Computed values

At the DFT (r2SCAN) level, tetragonal VFeCo (space group I4mm) shows an average V Bader charge of 0.91 e, an average Fe Bader charge of -0.30 e and an average Co Bader charge of -0.61 e.
At the DFT (r2SCAN) level, ErAgGe (space group P-62m) shows an average Er Bader charge of 1.60 e, an average Ag Bader charge of -0.46 e and an average Ge Bader charge of -1.14 e.
According to DFT (r2SCAN), orthorhombic NaCu$_2$NbS$_4$ (space group Ama2) has an average Na Bader charge of 0.90 e, an average Cu Bader charge of 0.49 e, an average Nb Bader charge of 1.79 e and an average S Bader charge of -0.92 e.
At the r2SCAN+rVV10 level, monoclinic PtGeSe$_4$ (space group C2/m) shows an average Pt Bader charge of 0.19 e, an average Ge Bader charge of 1.02 e and an average Se Bader charge of -0.30 e.
At the DFT (r2SCAN) level, TlCaBiO4 (space group Imma) shows an average Tl Bader charge of 1.55 e, an average Ca Bader charge of 1.59 e, an average Bi Bader charge of 1.89 e and an average O Bader charge of -1.26 e.
At the DFT (r2SCAN) level, Ca8Pt2Si (space group Cm) shows an average Ca Bader charge of 1.18 e, an average Pt Bader charge of -3.38 e and an average Si Bader charge of -2.70 e.
According to DFT (r2SCAN), cubic TiVCoAl (space group F$\bar{4}$3m) has an average Ti Bader charge of 1.15 e, an average V Bader charge of 0.12 e, an average Co Bader charge of -2.00 e and an average Al Bader charge of 0.72 e.
According to DFT (r2SCAN), tetragonal La$_2$Rh$_3$ZnGa$_4$ (space group P$\bar{4}$m2) has an average La Bader charge of 1.58 e, an average Rh Bader charge of -1.10 e, an average Zn Bader charge of -0.12 e and an average Ga Bader charge of 0.06 e.
According to DFT (r2SCAN), monoclinic Na$_9$GdSi$_4$S$_{12}$ (space group C2) has an average Na Bader charge of 0.87 e, an average Gd Bader charge of 1.98 e, an average Si Bader charge of 2.01 e and an average S Bader charge of -1.48 e.
According to DFT (r2SCAN), tetragonal Ni$_3$ZnGa$_2$ (space group P4/mmm) has an average Ni Bader charge of -0.31 e, an average Zn Bader charge of 0.25 e and an average Ga Bader charge of 0.35 e.
At the r2SCAN+rVV10 level, Al2SiTe6 (space group C2/c) shows an average Al Bader charge of 1.93 e, an average Si Bader charge of 0.77 e and an average Te Bader charge of -0.77 e.
According to DFT (r2SCAN), SrMgGaGe2 (space group I-4m2) has an average Sr Bader charge of 1.39 e, an average Mg Bader charge of 1.56 e, an average Ga Bader charge of -0.27 e and an average Ge Bader charge of -1.34 e.
According to DFT (r2SCAN), triclinic EuMoO$_4$Cl (space group P$\bar{1}$) has an average Eu Bader charge of 2.17 e, an average Mo Bader charge of 2.76 e, an average O Bader charge of -1.07 e and an average Cl Bader charge of -0.66 e.
At the DFT (r2SCAN) level, Sr2AuIn3 (space group Fmmm) shows an average Sr Bader charge of 1.37 e, an average Au Bader charge of -1.25 e and an average In Bader charge of -0.50 e.
According to DFT (r2SCAN), orthorhombic LaNi$_2$Ga$_2$ (space group Fddd) has an average La Bader charge of 1.47 e, an average Ni Bader charge of -0.57 e and an average Ga Bader charge of -0.16 e.
According to DFT (r2SCAN), tetragonal lutetium pyrogermanate has an average Lu Bader charge of 2.26 e, an average Ge Bader charge of 2.48 e and an average O Bader charge of -1.36 e.
At the DFT (r2SCAN) level, trigonal Ti$_3$Ni$_4$Al$_2$ (space group P$\bar{3}$m1) shows an average Ti Bader charge of 1.23 e, an average Ni Bader charge of -1.55 e and an average Al Bader charge of 1.25 e.
At the r2SCAN+rVV10 level, monoclinic RaLaBr$_5$ (space group C2/c) shows an average Ra Bader charge of 1.63 e, an average La Bader charge of 2.03 e and an average Br Bader charge of -0.73 e.
At the r2SCAN+rVV10 level, monoclinic C$_{12}$H$_7$Cl$_3$ (trichlorobiphenyl) (space group Cc) shows an average C Bader charge of 0.02 e, an average H Bader charge of 0.07 e and an average Cl Bader charge of -0.24 e.
At the DFT (r2SCAN) level, ThRu3C (space group Pm-3m) shows an average Th Bader charge of 1.69 e, an average Ru Bader charge of -0.21 e and an average C Bader charge of -1.06 e.
At the DFT (r2SCAN) level, monoclinic CuCrHfS$_4$ (space group Cm) shows an average Cu Bader charge of 0.59 e, an average Cr Bader charge of 1.38 e, an average Hf Bader charge of 2.24 e and an average S Bader charge of -1.05 e.
According to r2SCAN+U, orthorhombic Ni$_2$O(BO$_3$) (space group Pnma) has an average Ni Bader charge of 1.43 e, an average B Bader charge of 2.41 e and an average O Bader charge of -1.32 e.
At the r2SCAN+rVV10 level, TlAc₂CaN (space group P4/mmm, No. 123) shows an average Ca Bader charge of 1.30 e, an average Ac Bader charge of 1.49 e, an average Tl Bader charge of -2.27 e and an average N Bader charge of -2.00 e.
According to DFT (r2SCAN), Ba5Au2In (space group I4/mcm) has an average Ba Bader charge of 1.00 e, an average Au Bader charge of -1.45 e and an average In Bader charge of -2.07 e.
According to DFT (r2SCAN), monoclinic Zr$_2$(PO$_4$)$_2$(SO$_4$) (zirconium phosphate sulfate) (space group Cc) has an average Zr Bader charge of 2.83 e, an average P Bader charge of 3.92 e, an average S Bader charge of 4.18 e and an average O Bader charge of -1.47 e.
According to DFT (r2SCAN), monoclinic K$_2$ThMo$_3$O$_{12}$ (space group C2/c) has an average K Bader charge of 0.89 e, an average Th Bader charge of 2.89 e, an average Mo Bader charge of 2.73 e and an average O Bader charge of -1.07 e.
According to DFT (r2SCAN), Sc3RhAl2 (space group P4/mmm) has an average Sc Bader charge of 1.41 e, an average Rh Bader charge of -1.88 e and an average Al Bader charge of -1.17 e.
According to DFT (r2SCAN), monoclinic La$_2$CoGe (space group P2$_1$/m) has an average La Bader charge of 1.23 e, an average Co Bader charge of -0.96 e and an average Ge Bader charge of -1.50 e.
At the r2SCAN+rVV10 level, rhombohedral TlReCl$_6$ (space group R$\bar{3}$) shows an average Tl Bader charge of 0.82 e, an average Re Bader charge of 1.98 e and an average Cl Bader charge of -0.47 e.
According to DFT (r2SCAN), CuAu3Al (space group C2/m) has an average Cu Bader charge of 0.29 e, an average Au Bader charge of -0.74 e and an average Al Bader charge of 1.92 e.
According to DFT (r2SCAN), ZrTi4Se8 (space group R-3m) has an average Zr Bader charge of 1.94 e, an average Ti Bader charge of 1.63 e and an average Se Bader charge of -1.06 e.
At the r2SCAN+U level, Tm2Cu(SO4)2(TeO3)2 (space group P-1) shows an average Tm Bader charge of 2.32 e, an average Cu Bader charge of 1.27 e, an average Te Bader charge of 2.43 e, an average S Bader charge of 4.09 e and an average O Bader charge of -1.35 e.